Compound & Theory & Adsorbate Hf–C bond length [Å] & Longest C-C bond length in the adsorbate [Å] & Adsorbate Hf–Cl bond length [Å] & Adsorbate Hf–H bond length [Å] & Adsorbate Hf–N bond length [Å] \\
\hline
HfH(cyclo[CCHCHCHCH])(NH)Cl adsorbed on Hf/N-terminated HfN(100) & rev-vdW-DF2 & 2.30 & 1.46 & 2.60 & 2.12 & 2.00 \\